First-principles data

Q: What does r²SCAN+rVV10 give for an orthorhombic K4Ta5W10N20(100) slab in Amm2?
A: The workfunction is 2.1 eV.

Q: What does HSE give for orthorhombic CsThCuPo3 in Cmcm?
A: The calculated E_gap is 1.4 eV.

Task: estimate the r²SCAN result for hexagonal HoIrSn in P-62m (remark: 4f moments left out).
Answer: magnetic moment per atom 0.0 Bohr magnetons per atom

Task: estimate the r²SCAN result for monoclinic W2Se3S in Cm.
Answer: mass density 8.30 g/cm^3, formation energy with respect to competing phases 1 meV atom⁻¹ and cohesive energy 5.10 eV atom⁻¹

Q: What does r²SCAN+U give for monoclinic Bi2Mg8O11 in C2?
A: The calculated minimum direct band gap is 1.85 eV.

Task: estimate the r²SCAN result for a trigonal Hf4Hg3PbN2(0001) slab in P-3m1.
Answer: γ_surf 0.5 J m⁻²

Q: What does r²SCAN give for Y2Bi12InIrO24 in R-3?
A: The magnetic moment per atom is 0.0 Bohr magnetons per atom.

Q: What does derived from HSE06, and from the study of a defect (r²SCAN, against HSE06's band edges, with one trapped carrier's self-interaction removed) give for zinc on the gallium site in tetragonal KNa3Ga4O8 in P-4?
A: The ΔE between dopant acceptor level E_A and nearest band edge is 2.08 eV.

Task: estimate the r²SCAN result for orthorhombic WOsB4 in Pmmn.
Answer: G-modulus 275 GPa and Young's modulus E 648 GPa

Q: What does r²SCAN+rVV10 give for K4Ti3S14 in C2/c?
A: The magnetic moment per atom is 0.0 Bohr magnetons per atom.

Q: What does r²SCAN give for CoTi3O7 in P-1?
A: The maximum magnetic moment on an individual atom is 2.48 μB, the magnetization is 0.00 T and the energy of the lowest non-ferromagnetic order relative to the ferromagnetic state is -8 meV per magnetic atom.

Q: What does r²SCAN give for tetragonal TiMo2Au in P4/nmm?
A: The G-modulus is 93 GPa and the Young's modulus E is 243 GPa.

Q: What does DD-RSH-CAM give for PKU-5 (Al4B6O15)?
A: The calculated E_gap is 10.5 eV.

Task: estimate the r²SCAN+rVV10 result for InGa14Sb3As12 in I-4.
Answer: hydrogenic donor binding energy 3.0 meV, orbit radius of a donor electron in the hydrogenic model 165.7 Å and static dielectric constant for point-charge screening 14.3

Task: estimate the HSE result for orthorhombic LaHfNbO6 in Pna2_1.
Answer: calculated minimum direct band gap 5.25 eV, calculated E_g (with SOC) 5.23 eV, mass density 7.01 g/cm^3 and formation energy with respect to competing phases 18 meV atom⁻¹

Task: estimate the r²SCAN+rVV10 result for triclinic MoSi7Se8S7Cl in P1 (remark: the magnetic order is undecided).
Answer: maximum magnetic moment on an individual atom 1.92 μB, magnetization 0.06 T and energy of the lowest non-ferromagnetic order relative to the ferromagnetic state 0.0 meV per magnetic atom

Task: estimate the r²SCAN result for RbHf2Zr2N5 in R-3m.
Answer: bulk modulus B 174 GPa

Q: What does HSE give for cubic Ga8BiAs7 in F-43m?
A: The calculated E_gap is 0.6 eV.

Task: estimate the r²SCAN result for tetragonal Ba4Zr2Nb10O17F2 in I4/mmm.
Answer: mass density 6.57 g/cm^3, cohesive energy 6.61 eV atom⁻¹ and density of states at the Fermi energy 0.258 per eV per atom

Task: estimate the r²SCAN+rVV10, against HSE06's band edges result for P on S's site in Lu2TeSIBr in P21/m (remark: relaxed again to a c axis 11% shorter than its try's).
Answer: acceptor level above the VBM 0.35 eV and trap depth of the deepest defect level, relative to the nearest band edge 0.35 eV

Task: estimate the r²SCAN+rVV10 result for monoclinic PbTiO4 in C2/c.
Answer: mass density 7.76 g/cm^3, formation energy with respect to competing phases 61 meV atom⁻¹ and cohesive energy 5.38 eV atom⁻¹

Task: estimate the r²SCAN+rVV10 result for HgSn3SbAs in P21/m.
Answer: G-modulus 20 GPa and Young's modulus E 52 GPa

Task: estimate the r²SCAN+rVV10 result for a neutral mercury-site vacancy in monoclinic Hg2AlBr5 in P2_1.
Answer: vacancy-induced Δμ_tot 0.00 μB

Task: estimate the r²SCAN result for the (101) surface of Sr2NiO4 in Pnma (remark: may be polar).
Answer: γ_surf 0.7 J m⁻²